First-principles data

Formula, Symmetry, System, Functional, Remark, Result, measured
monoclinic magnesium cadmium zinc telluride (MgCdZnTe3), Cm, -, HSE06, -, lattice constant a 14.99 Å; lattice constant b 4.511 Å; lattice constant c 6.402 Å; density 4.963 g/cm³; mean distance to the nearest neighbour 2.717 Å; β of the conventional cell 115.3 °, -
Ta3GaC, Cmcm, -, r2SCAN, -, lattice constant a 3.234 Å; lattice constant b 10.78 Å; lattice constant c 8.362 Å, -
orthorhombic V6Cr5Al intermetallic, Immm, "substitutional iron impurity at the vanadium site (next to 2 Al, 6 Cr and 6 V), 16.7% Fe doping", r2SCAN, -, lattice constant a 4.042 Å; lattice constant b 5.833 Å; lattice constant c 12.37 Å; mean distance from the doped site to its 14 nearest neighbours 2.663 Å; change in volume per atom -2.416 %, -
cubic Mn3Pt intermetallic, Pm-3m, "substitutional ruthenium impurity at the manganese site, 4.17% Ru doping", PBEsol, doubtful, lattice constant a 3.656 Å; mean distance from the doped site to its 12 nearest neighbours 2.589 Å; change in volume per atom 5.404 %, -
Mg3BN3, P4/mmm, "Fe substituting for B, 1 in 8", r2SCAN, -, lattice constant a 3.086 Å; lattice constant c 7.882 Å; mean distance from the doped site to its 2 nearest neighbours 1.772 Å; change in volume per atom 0.598 %, -
tetragonal tin germanide (SnGe2), I41/amd, -, r2SCAN, -, lattice constant a 4.224 Å; lattice constant c 18.03 Å, -
WB2, R-3m, "Ti substituting for W, 7.14% Ti", r2SCAN, -, lattice constant a 3.007 Å; lattice constant c 20.96 Å; mean distance from the doped site to its 10 nearest neighbours 2.329 Å; change in volume per atom -0.095 %, -
cubic manganese cobalt germanide (Mn2CoGe), F-43m, "substitutional magnesium impurity at the cobalt site, 1 in every 8 substituted", r2SCAN, "doubtful: the run may have ended in a false, metastable or unconverged electronic or spin state", lattice constant a 5.987 Å; mean distance from the doped site to its 8 nearest neighbours 2.756 Å; change in volume per atom 2.007 %, -
zinc-blende InSb, F-43m, "N substituting for Sb, 1 in 16", r2SCAN, "doubtful: the k-mesh, or the interpolation on it, may be too coarse", lattice constant a 6.453 Å; change in volume per atom -4.593 %, -
monoclinic La3PtCu intermetallic, C2/m, -, r2SCAN, -, lattice constant a 20.44 Å; lattice constant b 4.076 Å; lattice constant c 6.885 Å; density 7.933 g/cm³; mean distance to the nearest neighbour 2.873 Å; β of the conventional cell 99.65 °, -
monoclinic Bi3SeS3, P21/m, "substitutional phosphorus impurity at the selenium site, 1 in every 4 substituted", PBEsol, -, lattice constant a 8.692 Å; lattice constant b 3.946 Å; lattice constant c 11.33 Å; mean distance from the doped site to its 6 nearest neighbours 2.920 Å; change in volume per atom -0.989 %, -
delta-TiCu, P4/mmm, -, r2SCAN, -, lattice constant a 2.735 Å; lattice constant c 3.764 Å; density 6.571 g/cm³; mean distance to the nearest neighbour 2.699 Å; mean distance from Ti to its 12 nearest neighbours 2.711 Å, "a = 3.14, c = 2.856 Å (δ, L1_0); TiCu (amorphous): density = 6.25 g/cm³"